Simulation summary

compound; symmetry; case; functional; result
O4VW; No. 65; +1.2% axial strain in the [100] direction; WC; "density of states within about 0.2 eV of the Fermi energy 0.501 states/eV per atom; degree of spin polarisation around E_F 26.78 %; maximum local spin moment 1.429 μ_B; total energy per atom referenced to zero strain 2.530 meV atom⁻¹; σ_uniaxial (tensile > 0) 6.385 GPa"
Al2Cu; No. 123; -; LDA (VWN); density of states within about 0.2 eV of the Fermi energy 0.316 states/eV per atom
BaBi2Pd2; No. 123; -; DFT-PBEsol; density of states within about 0.2 eV of the Fermi energy 0.483 states/eV per atom
Ge4TiV; No. 22; biaxially strained by -1.6% in the (001) plane; DFT-PBEsol; "density of states within about 0.2 eV of the Fermi energy 0.389 states/eV per atom; average in-plane stress (tensile positive) -4.396 GPa"
Fe4Co3Ni; Im-3m; -1% uniaxial strain along [111]; DFT-PBE; "density of states within about 0.2 eV of the Fermi energy 1.065 states/eV per atom; degree of spin polarisation around E_F -71.74 %; maximum local spin moment 2.742 μ_B; total energy per atom referenced to zero strain 1.141 meV atom⁻¹; σ_uniaxial (tensile > 0) -3.128 GPa"
rhenium(VI) chloride; No. 148; -; DFT-PBEsol; "density of states within about 0.2 eV of the Fermi energy 0.588 states/eV per atom; degree of spin polarisation around E_F 77.47 %; maximum local spin moment 0.816 μ_B"
hcp Cd; P63/mmc; at 4 GPa; DFT-PBE; "density of states within about 0.2 eV of the Fermi energy 0.204 states/eV per atom; ⟨v_F⟩ 13.97 10⁵ m/s"
FeMnNiPd; No. 47; -; DFT-PBE; "density of states within about 0.2 eV of the Fermi energy 1.045 states/eV per atom; ⟨v_F⟩ 3.086 10⁵ m/s; degree of spin polarisation around E_F -56.82 %; maximum local spin moment 3.499 μ_B"
PtNi3Ga4; R3; -; MS2; density of states within about 0.2 eV of the Fermi energy 0.313 states/eV per atom
C54 titanium disilicide; No. 70; biaxially strained by -2% in the (001) plane; WC; density of states within about 0.2 eV of the Fermi energy 0.353 states/eV per atom
1T-PtSe2; P-3m1; -; r²SCAN+D3(BJ); "density of states within about 0.2 eV of the Fermi energy 0.158 states/eV per atom; ⟨v_F⟩ 3.380 10⁵ m/s"
lithium nickelate; No. 141; -; DFT-PBE; "density of states within about 0.2 eV of the Fermi energy 0.314 states/eV per atom; total energy with respect to the R-3m structure -9.66 meV atom⁻¹"